First-principles data

## NiFe2 in Fm-3m
PBE results
magnetic moment per atom: 2.16 μB per atom

## CdMnSSe in Cm
PBEsol results
magnetic moment per atom: 0.00 μB per atom

## NaCrMnO4 in Pnma
PBE+U results
magnetic moment per atom: 0.86 μB per atom

## MnFe3 in C2/m
PBE results
remark: doubtful
magnetic moment per atom: 0.79 μB per atom

## PbSrRu2O6 in Imm2
PW91 results
magnetic moment per atom: 0.34 μB per atom

## GeMn2O4 in Fd-3m
r2SCAN results
remark: not the ground state
magnetic moment per atom: 1.43 μB per atom

## SrFe2HfO6 in R32
PBE results
magnetic moment per atom: 0.61 μB per atom

## LiAgFeTe2 in C2/m, at 3 GPa
LDA results
remark: not the ground state
magnetic moment per atom: 0.61 μB per atom

## CoFe in Cmmm, +3% uniaxial strain along [100]
PBE results
magnetic moment per atom: 2.17 μB per atom
experiment: unstrained CoFe (phase not stated): saturation moment per atom 2.4 μB (293 K)

## La2CoSnO6 in Fm-3m, at 10 GPa
LDA results
magnetic moment per atom: 0.00 μB per atom

## Zn2NbVO7 in Ima2
PBE+U results
magnetic moment per atom: 0.00 μB per atom

## Sr2TiMnO6 in P4/mmm, at 4 GPa
PBE results
remark: not the ground state
magnetic moment per atom: 0.30 μB per atom